DFT results

With MS0, we obtain for V_Ti[0] (13-fold site) in Al₂Ti₆P (P6̄2m) (54-atom cell, from the pure elements) (remark: doubtful: it includes the strain energy of another functional's geometry) a formation enthalpy of 2.89 eV.
With PBEsol, we obtain for V_Al[0] (14-fold site) in Al₄AgCoRu₂ (R3̄m) (32-atom cell, from the pure elements) a formation enthalpy of 2.81 eV.
Calculations on V_Au[0] in Ga₂ZnAuSr (I4̄m2) (25-atom cell, from the pure elements) with MACE-MPA-0 (machine-learned potential) yield a formation enthalpy of 1.36 eV.
With r2SCAN, we obtain for a neutral C interstitial in Hf4GeC2S (P-6m2) (32-atom cell, from the pure elements) a formation enthalpy of 0.89 eV.
With r2SCAN, we obtain for V_Ti[0] in Cr₂Ti₂C₃N (R3̄m) (32-atom cell, from the pure elements) (remark: doubtful: the cells may be in different spin or electronic states, so their differences needn't come from the stated change) a formation enthalpy of 2.93 eV.
With PET-OMAD-S (machine-learned potential), we obtain for V_Mg[0] in IrMg₂Si₂ (P4/mbm) (40-atom cell, from the pure elements) a formation enthalpy of 1.36 eV.
Calculations on a neutral Rh interstitial in BaRhAl6 (P4/mmm) (32-atom cell, from the pure elements) with PBEsol yield a formation enthalpy of -1.75 eV.
With PET-OMat-S (machine-learned potential), we obtain for a neutral Cd-on-Sn antisite in Pb3CdSn2S6 (P-1) (36-atom cell, from the pure elements) a formation enthalpy of -0.01 eV.
Calculations on Oᵢ[0] in TiLi₂N₂ (P3̄m1) (45-atom cell, from the pure elements) with SevenNet-0 (machine-learned potential) yield a formation enthalpy of -0.38 eV.
With SCAN+rVV10, we obtain for Vac_C[0] (next to 3 Hf and 3 V) in Al₂V₃HfC₂ (P3m1) (32-atom cell, from the pure elements) (remark: doubtful: it includes the strain energy of another functional's geometry) a formation enthalpy of 2.84 eV.
With PBEsol, we obtain for V_Zr[0] (6-fold site) in 312 MAX phase Zr₃C₂Sn (36-atom cell, from the pure elements) a formation enthalpy of 7.68 eV.
Calculations on Nᵢ[0] in Ga₄Rh₃IrLa₂ (P4̄m2) (30-atom cell, from the pure elements) with PBEsol yield a formation enthalpy of 0.36 eV.
Calculations on Ge_Sn[0] (next to 4 Ge) in Sn₂Si₅C₂Ge₅ (P1) (28-atom cell, from the pure elements) with r2SCAN yield a formation enthalpy of -0.63 eV.
With LAK, we obtain for a neutral Hg vacancy (site 3 of 3) in Cd2Hg3STe4 (Cm) (30-atom cell, from the pure elements) (remark: doubtful: it includes the strain energy of another functional's geometry) a formation enthalpy of 0.74 eV.
Calculations on Ir_Ga[0] in GaIr₇ (Fm3̄m) (32-atom cell, Ga-rich) with PBEsol yield a formation enthalpy of 0.61 eV.
With r2SCAN+D3(BJ), we obtain for a neutral Sb vacancy (site 3 of 4) in Sb4SSe3Te2 (Cm) (30-atom cell, from the pure elements) a formation enthalpy of 1.71 eV.
With optB88-vdW, we obtain for V_Sr[0] in SrSe₂ (C2/c) (24-atom cell, Se-rich) (remark: doubtful: it includes the strain energy of another functional's geometry) a formation enthalpy of 1.78 eV.
Calculations on V_Sc[0] in CuAgScY (P4mm) (32-atom cell, from the pure elements) with HSE06 (remark: doubtful: it includes the strain energy of another functional's geometry) yield a formation enthalpy of 1.56 eV.
Calculations on V_K[0] (site 1 of 2) in Ta₂HfK₃O₉ (P3̄m1) (45-atom cell, from the pure elements) with PET-OMAD-S (machine-learned potential) yield a formation enthalpy of 4.77 eV.
Calculations on a neutral Rb vacancy in Rb2Li2ZrTe4 (C2) (36-atom cell, from the pure elements) with r2SCAN yield a formation enthalpy of 3.30 eV.
With TPSS, we obtain for Yᵢ[0] in PtYSi (Pnma) (24-atom cell, from the pure elements) (remark: doubtful: it includes the strain energy of another functional's geometry) a formation enthalpy of 4.64 eV.
Calculations on V_Sb[0] (site 4 of 6) in AlGaIn₄Sb₆ (P3m1) (36-atom cell, from the pure elements) with TM (remark: doubtful: it includes the strain energy of another functional's geometry) yield a formation enthalpy of 2.56 eV.
Calculations on a neutral Cu vacancy in SrCu3O4 (Pm-3n) (32-atom cell, from the pure elements) with SevenNet-0 (machine-learned potential) yield a formation enthalpy of 0.58 eV.
With PBEsol, we obtain for V_Mn[0] in Rh₃MnCa₂ (R3̄m) (36-atom cell, from the pure elements) a formation enthalpy of 1.26 eV.
With PET-OMat-S (machine-learned potential), we obtain for a neutral Ni vacancy in MgNiIn5 (P4/mmm) (28-atom cell, from the pure elements) a formation enthalpy of 0.40 eV.
Calculations on V_B[0] (site 3 of 5) in InB₅N₄As₂ (Cm) (36-atom cell, from the pure elements) with PBEsol yield a formation enthalpy of -1.45 eV.
Calculations on V_Al[0] (next to 6 Al, 2 Au and 2 Pd) in Al₆Au₂Pd (C2/m) (45-atom cell, from the pure elements) with r2SCAN yield a formation enthalpy of 2.13 eV.
With r2SCAN, we obtain for Ruᵢ[0] in RuFr₂F₆ (P3̄m1) (27-atom cell, from the pure elements) (remark: doubtful: the reference from which the result counts may be unsound) a formation enthalpy of 4.32 eV.
Calculations on Taᵢ[0] in V₂Ta₄C₃ (P3m1) (36-atom cell, from the pure elements) with PBEsol yield a formation enthalpy of 10.16 eV.
With LDA, we obtain for V_Pt[0] in Pt₄CaP₂ (P4₂/mnm) (28-atom cell, from the pure elements) (remark: doubtful: it includes the strain energy of another functional's geometry) a formation enthalpy of 1.13 eV.
With PET-OMat-S (machine-learned potential), we obtain for V_Cr[0] in AgCrY₂C (P4/mmm) (30-atom cell, from the pure elements) a formation enthalpy of 1.87 eV.
Calculations on V_As[0] (site 2 of 2) in Ga₂Sr₃As₄ (C2/c) (36-atom cell, from the pure elements) with r2SCAN yield a formation enthalpy of 2.66 eV.